Task: estimate the HSE06 ΔSCF on r2SCAN+rVV10 geometries result for a surface Hf atom (bonded to 6 O, and to C of the adsorbate; 1.3 Å below the adsorbate-free surface's top heavy atom) beside intact adsorbed hexafluorobutadiene on bare monoclinic-phase HfO$_2$ ($\bar{1}$11) substrate (coverage 0.76 per nm²) (remark: its lab check passed, but had no case like this; at best metastable, as a reacted form is lower; less sure for a transition metal in a compound).
Answer: Hf 4f7/2 core-level shift with respect to the substrate line -0.31 eV

Task: estimate the RPBE on rescaled rev-vdW-DF2 geometries result for inward migration of B at the (100) surface of ferromagnetic Ni (1.8 B atoms/nm², from its most stable site on the surface to that up to 2.15 Å deep) (remark: not checked against measurements).
Answer: effective barrier for the overall process, ZPE not included 0.84 eV

Q: What does r2SCAN+rVV10 give for bixbyite Y$_2$O$_3$(111), initially bare, in which S has replaced 3.1 O nm⁻² (1.94 nm² cell)?
A: The valence band maximum of the slab's upper half relative to vacuum is -6.46 eV and the conduction band minimum of the slab's upper half relative to vacuum is -3.46 eV.

Task: estimate the harmonic transition-state theory on r2SCAN+rVV10//rev-vdW-DF2 result for bond scission in CH$_3$CH$_2$CH$_2$CH$_3$* yielding CH$_3$CH$_2$CH$_2$CH$_2$* + H* on Si-terminated TiSi(210) (axes chosen so that b < c < a) (remark: the same calculation in rev-vdW-DF2 missed its lab check on barriers).
Answer: log10(k$_1$/s⁻¹), forward step, T = 200 °C 1.5, log10(k$_1$/s⁻¹), forward step, T = 300 °C 3.4, log10(k$_1$/s⁻¹), forward step, T = 400 °C 4.7, log10 of the backward rate constant in site⁻¹ s⁻¹ at 300 °C and unit coverages 7.2 and log10 of the reaction probability per gas-surface collision at 300 °C -8.3

Q: What does transition-state theory with Eckart tunneling on PBE0-D3(BJ)//ωB97X-D3(BJ) give for the gas-phase addition MoO2Cl2 + HBr → MoO(OH)BrCl2 (remark: not checked against measurements; may be far slower at low pressure)?
A: The common logarithm of the high-pressure limiting rate coefficient in cm³ molecule⁻¹ s⁻¹ at 100 °C is -20.1, the common logarithm of the high-pressure limiting rate coefficient in cm³ molecule⁻¹ s⁻¹ at 200 °C is -18.7, the common logarithm of the high-pressure limiting rate coefficient in cm³ molecule⁻¹ s⁻¹ at 300 °C is -17.8 and the common logarithm of the high-pressure limiting rate coefficient in cm³ molecule⁻¹ s⁻¹ at 400 °C is -17.1.

Q: What does LAK on r2SCAN geometries give for an H atom (neighbours In at 1.75 Å (which has 4 O), In at 2.40 Å (5 O); nearest O at 2.67 and 2.73 Å) at an O vacancy holding one H (charge -1; as H on metal; the missing O was bonded to 4 In; nearest metals In at 2.1 Å, In at 2.1 Å, In at 2.5 Å, In at 2.6 Å and In at 2.8 Å) in amorphous mixed oxide of indium, gallium and zinc in the atomic proportions 3:1:1 (remark: such values missed their lab check, which had only other elements; a learned potential made the glass; it may ionize in a larger cell; metals trap two of the electrons, and in HSE06 such forms are almost never as stable as charge +1)?
A: The quadrupolar coupling C_Q(²H) is 0.060 MHz and the electric field gradient asymmetry parameter is 0.21.

Q: What does binary-encounter-Bethe (BEB) theory on G0W0 levels//ωB97X-D3(BJ) give for gaseous Ir(acac) (name: (acetylacetonato)iridium) (remark: not checked against measurements)?
A: The k$_{ion}$ (Maxwellian electrons, k$_{BT}$ = 2 eV) is 2.6e-15 m³/s, the k$_{ion}$ (Maxwellian electrons, k$_{BT}$ = 3 eV) is 1.2e-14 m³/s, the k$_{ion}$ (Maxwellian electrons, k$_{BT}$ = 5 eV) is 5.4e-14 m³/s and the k$_{ion}$ (Maxwellian electrons, k$_{BT}$ = 10 eV) is 2.1e-13 m³/s.

Task: estimate the r2SCAN+rVV10//rev-vdW-DF2 result for the reaction Ni(tmeda)Cl2* → Ni(CH3N(CH2)CH2CH2N(CH3)CH3)Cl2* + H* on Ni/Si-terminated NiSi(111) precovered with 2.6 H per nm² (1.54 nm² cell, tmeda: tetramethylethylenediamine) (remark: the same calculation in rev-vdW-DF2 missed its lab check on clean surfaces' barriers; only an estimate, as no saddle converged; may be bound too weakly, as this method favours another spin; it binds differently on the clean surface).
Answer: transition-state destabilization relative to the clean surface, both energies referenced to the gas (positive = less stable) 1.33 eV